{"formula": "tetragonal AgPt4Zn5", "sg": "P4/mmm, tetragonal", "xc": "r2SCAN", "a-axis lattice constant [Å]": 2.856, "c-axis lattice parameter [Å]": 17.73}
{"formula": "triclinic MnSe4Ta2", "sg": "P-1, triclinic", "case": "molybdenum incorporated on the manganese sublattice (Mo_{Mn}), 1 in every 4 substituted", "xc": "PBEsol", "a-axis lattice constant [Å]": 3.397, "b [Å]": 6.277, "c-axis lattice parameter [Å]": 7.074, "⟨d_NN⟩ (dopant site, 6-fold coordination) [Å]": 2.579, "per-atom volume change ΔV/V_0 [%]": -0.894}
{"formula": "tetradymite-type Bi2Te2Se", "sg": "R-3m", "case": "Si substituting for Bi, 1 in 14", "xc": "r2SCAN+D3(BJ)", "a-axis lattice constant [Å]": 4.276, "c-axis lattice parameter [Å]": 30.85, "⟨d_NN⟩ (dopant site, 6-fold coordination) [Å]": 2.946, "per-atom volume change ΔV/V_0 [%]": -1.694}
{"formula": "orthorhombic Ga5NiPdSr", "sg": "Imm2, orthorhombic", "xc": "r2SCAN", "a-axis lattice constant [Å]": 4.054, "b [Å]": 7.138, "c-axis lattice parameter [Å]": 9.945, "crystallographic density D_x [g/cm^3]": 6.939, "mean nearest-neighbour distance [Å]": 2.507, "minimum distance between any two atoms [Å]": 2.263}
{"formula": "MgCdZnSe3", "sg": "Imm2", "xc": "PBEsol", "a-axis lattice constant [Å]": 4.148, "b [Å]": 4.155, "c-axis lattice parameter [Å]": 17.76, "crystallographic density D_x [g/cm^3]": 4.762, "mean nearest-neighbour distance [Å]": 2.523, "average distance between Se and its 4 nearest neighbours [Å]": 2.551}
{"formula": "HfNi2Si2", "sg": "I4/mmm", "case": "Li substituting for Si, 25% Li", "xc": "r2SCAN", "a-axis lattice constant [Å]": 3.715, "c-axis lattice parameter [Å]": 9.602, "⟨d_NN⟩ (dopant site, 5-fold coordination) [Å]": 2.249, "per-atom volume change ΔV/V_0 [%]": -0.701}
{"formula": "triclinic As3Ga3InP", "sg": "P1, triclinic", "case": "lead incorporated on the gallium sublattice (Pb_{Ga}) (next to 3 As and 1 P), 1 in every 12 substituted", "xc": "r2SCAN", "a-axis lattice constant [Å]": 4.073, "b [Å]": 7.099, "c-axis lattice parameter [Å]": 7.077, "⟨d_NN⟩ (dopant site, 4-fold coordination) [Å]": 2.747, "per-atom volume change ΔV/V_0 [%]": 2.941}
{"formula": "monoclinic CaF5Pd", "sg": "C2/c, monoclinic", "xc": "r2SCAN", "a-axis lattice constant [Å]": 9.206, "b [Å]": 6.385, "c-axis lattice parameter [Å]": 8.156, "conventional unit cell angle β [degrees]": 116.4}
{"formula": "tetragonal Pd2Ti", "sg": "I4/mmm, tetragonal", "case": "germanium incorporated on the palladium sublattice (Ge_{Pd}), 1 in every 18 substituted", "xc": "r2SCAN", "a-axis lattice constant [Å]": 3.275, "c-axis lattice parameter [Å]": 8.514, "⟨d_NN⟩ (dopant site, 14-fold coordination) [Å]": 2.891, "per-atom volume change ΔV/V_0 [%]": -0.060}
{"formula": "BC8 silicon", "case": "substitutional rhodium (Rh_{Si}), 1 in every 64 substituted", "xc": "r2SCAN", "a-axis lattice constant [Å]": 6.633, "⟨d_NN⟩ (dopant site, 4-fold coordination) [Å]": 2.340, "per-atom volume change ΔV/V_0 [%]": -0.648}
{"formula": "orthorhombic Au5Pd2Zn", "sg": "Pbam, orthorhombic", "case": "lithium incorporated on the gold sublattice (Li_{Au}) (site 2 of 3), 5% Li substitution", "xc": "r2SCAN", "a-axis lattice constant [Å]": 5.723, "b [Å]": 11.45, "c-axis lattice parameter [Å]": 3.964, "⟨d_NN⟩ (dopant site, 12-fold coordination) [Å]": 2.805, "per-atom volume change ΔV/V_0 [%]": -0.852}
{"formula": "orthorhombic Ga3PtZr4", "sg": "Pmm2, orthorhombic", "case": "gold incorporated on the platinum sublattice (Au_{Pt}), 1 in every 4 substituted", "xc": "r2SCAN", "a-axis lattice constant [Å]": 3.896, "b [Å]": 3.872, "c-axis lattice parameter [Å]": 10.31, "⟨d_NN⟩ (dopant site, 9-fold coordination) [Å]": 2.885, "per-atom volume change ΔV/V_0 [%]": 0.577}
{"formula": "La6C2N", "sg": "C2/m", "xc": "PBEsol", "a-axis lattice constant [Å]": 17.29, "b [Å]": 3.648, "c-axis lattice parameter [Å]": 7.945, "crystallographic density D_x [g/cm^3]": 6.169, "mean nearest-neighbour distance [Å]": 2.527, "conventional unit cell angle β [degrees]": 110.5}
{"formula": "trigonal MgPtSc", "sg": "P31m, trigonal", "xc": "r2SCAN", "a-axis lattice constant [Å]": 7.072, "c-axis lattice parameter [Å]": 3.924}
{"formula": "TiV7", "sg": "R-3m", "xc": "PBEsol", "a-axis lattice constant [Å]": 8.462, "c-axis lattice parameter [Å]": 10.32}
{"formula": "spinel nickel germanate", "case": "niobium incorporated on the germanium sublattice (Nb_{Ge}), 1 in every 4 substituted", "xc": "r2SCAN", "a-axis lattice constant [Å]": 8.296, "⟨d_NN⟩ (dopant site, 4-fold coordination) [Å]": 1.887, "per-atom volume change ΔV/V_0 [%]": 2.731}